Computed values

HSE06 ΔSCF on r²SCAN+rVV10 geometries gives a Zr atom (in C9H17N2Zr; bonded to 2 N and 5 C, and to 3 O of the surface) of the adsorbed product of the step O-H* + ZrCp(NMe2)3 → O-Zr(C5H5)(NMe2)2* + HNMe2 on (001)-oriented monoclinic ZrO2 after surface hydroxylation (7.5 × 10¹⁴ OH/cm² in bridging sites) (coverage 0.93 per nm²) (remark: not checked against measurements; the product may have lower forms; less sure for a transition metal in a compound) a core-electron binding-energy shift, Zr 3d5/2, relative to Zr bonded to 3 N and 5 C in ZrCp(NMe2)3 gas of 0.61 eV.